We ran PET-OMat-S (machine-learned potential) on Ba2RhPdSn4 (Amm2) and found that its arithmetic mean of the Voigt and Reuss shear moduli is 17.92 GPa, its VRH Young's modulus is 47.94 GPa, its ν_H is 0.337, its aggregate compressional wave velocity V_P is 3.200 km s⁻¹, its aggregate shear-wave velocity V_S is 1.585 km s⁻¹ and its Debye temperature from elastic constants is 174.6 K. We ran MS1 on CIn4Cl6O (R3m) and found that its average electron effective mass is 1.27 m0.